Calculated properties

At the HSE06 level, a neutral Ru vacancy (next to 6 Rh and 6 Ru) in Ru5Rh7 in P2/m (24-atom cell) shows a density of states within about 0.4 eV of the Fermi energy of 0.860 states/eV per atom. According to r2SCAN, the Y-Pd-In compound Y₂Pd₂In in P4/mbm, tetragonal has a density of states within about 0.4 eV of the Fermi energy of 0.543 states/eV per atom. At the r2SCAN+SOC level, the Pd-Ni-Ag-Sn compound Pd₂NiAg₃Sn₂ in Pm, monoclinic shows a density of states within about 0.4 eV of the Fermi energy of 0.455 states/eV per atom. According to HSE06, tau-MnAl in P4/mmm has a density of states within about 0.4 eV of the Fermi energy of 0.364 states/eV per atom, a spin polarisation near the Fermi level of -44.99 % and a maximum site-projected spin moment of 3.906 Bohr magnetons. As measured, MnAl (τ, P4/mmm) has an ordered moment of 1.94 μB (for Mn). According to LDA+U, rutile vanadium dioxide has a density of states within about 0.4 eV of the Fermi energy of 0.512 states/eV per atom, a spin polarisation near the Fermi level of 100 % and a maximum site-projected spin moment of 1.139 Bohr magnetons. According to r2SCAN, Ti substituting for vanadium (site 2 of 2) in V-Mo compound V₃Mo₈ in C2/m, monoclinic (1-in-9 replacement) has a density of states within about 0.4 eV of the Fermi energy of 0.553 states/eV per atom. According to AM05, Sr substituting for Rh in W-Rh compound WRh₃ in P6₃/mmc, hexagonal (dopant: Sr, 16.7%) has a density of states within about 0.4 eV of the Fermi energy of 0.718 states/eV per atom. At the HSE06 level, a neutral Zr vacancy (3-fold site) in Zr8N2O in C2/m (33-atom cell) shows a density of states within about 0.4 eV of the Fermi energy of 0.503 states/eV per atom. At the r2SCAN+rVV10 level, a neutral Ti vacancy (site 2 of 2) in Ti2Mn2Ir2ZnAl in P-4m2 (32-atom cell) shows a density of states within about 0.4 eV of the Fermi energy of 0.558 states/eV per atom, a spin polarisation near the Fermi level of 6.85 %, a total spin magnetic moment of the cell of 31.46 Bohr magnetons and a maximum site-projected spin moment of 4.005 Bohr magnetons. According to r2SCAN+rVV10, neutral interstitial H in iridium palladium nickel silicide IrPd₃Ni₄Si₈ in Cm, monoclinic (32-atom host supercell) has a density of states within about 0.4 eV of the Fermi energy of 0.279 states/eV per atom. According to WC, the Mg-Rh-Au-Cu compound Mg₄Rh₂AuCu in R3̄m, rhombohedral has a density of states within about 0.4 eV of the Fermi energy of 0.377 states/eV per atom. At the r2SCAN+rVV10 level, TaMo3Se8 in Pm shows a density of states within about 0.4 eV of the Fermi energy of 0.309 states/eV per atom. At the PBEsol level, neutral interstitial C in barium tantalum ruthenium oxide Ba₂TaRuO₆ in P4/mmm, tetragonal (30-atom host supercell) shows a density of states within about 0.4 eV of the Fermi energy of 0.160 states/eV per atom, a spin polarisation near the Fermi level of -25.52 %, a total spin magnetic moment of the cell of 0.999 Bohr magnetons and a maximum site-projected spin moment of 0.409 Bohr magnetons. According to rVV10, the Ti-Pt-Ag compound TiPt₃Ag₂ in P2/m, monoclinic has a density of states within about 0.4 eV of the Fermi energy of 0.462 states/eV per atom. According to r2SCAN, the Ir-Pt-Pd compound Ir₃Pt₂Pd in P1̄, triclinic has a density of states within about 0.4 eV of the Fermi energy of 1.200 states/eV per atom. According to HSE06, Hf substituting for Zr in Sc-Zr compound Sc₃Zr in P6̄m2, hexagonal (1-in-9 replacement) has a density of states within about 0.4 eV of the Fermi energy of 1.251 states/eV per atom.